Task: estimate the PBE result for the neutral silicon vacancy (V_{Si}) (site 1 of 2) in HfZrSi2O8 (space group I-4m2) (36 atoms/cell).
Answer: mean outward relaxation of the nearest neighbours around the defect 0.076 Å and maximum host-atom displacement 0.106 Å

Task: estimate the PBEsol result for the neutral carbon vacancy (V_{C}) (site 3 of 3) in Si6C5Ge (space group R3) (24 atoms/cell).
Answer: mean outward relaxation of the nearest neighbours around the defect -0.097 Å and maximum host-atom displacement 0.188 Å

Q: What does PBEsol give for a neutral Ta vacancy (site 1 of 2) in Hf2Ta3C5 (space group C2/m) (30-atom cell)?
A: The mean outward relaxation of the nearest neighbours around the defect is 0.082 Å and the maximum host-atom displacement is 0.086 Å.

Task: estimate the PBEsol result for the neutral yttrium vacancy (V_{Y}) in YScFe4 (space group F-43m) (24 atoms/cell).
Answer: mean outward relaxation of the nearest neighbours around the defect -0.076 Å and maximum host-atom displacement 0.355 Å

Task: estimate the PBEsol result for the neutral tin vacancy (V_{Sn}) in Sn2GeSiO8 (space group Cmmm) (24 atoms/cell).
Answer: mean outward relaxation of the nearest neighbours around the defect 0.046 Å and maximum host-atom displacement 0.198 Å

Q: What does r²SCAN+D3(BJ) give for a neutral Se vacancy (site 1 of 4) in NbW3Se8 (space group Pmm2) (24-atom cell)?
A: The mean outward relaxation of the nearest neighbours around the defect is -0.191 Å and the maximum host-atom displacement is 0.257 Å.

Q: What does PBEsol give for a neutral N-on-C antisite (next to 3 Hf and 3 Zr) in Hf2Zr2C3N (space group R-3m) (32-atom cell)?
A: The mean outward relaxation of the nearest neighbours around the defect is 0.007 Å and the maximum host-atom displacement is 0.026 Å.

Task: estimate the PBE+D3(BJ) result for the neutral tellurium vacancy (V_{Te}) (site 6 of 6) in Bi5SbTe6 (space group P3m1) (36 atoms/cell).
Answer: mean outward relaxation of the nearest neighbours around the defect -0.154 Å and maximum host-atom displacement 0.305 Å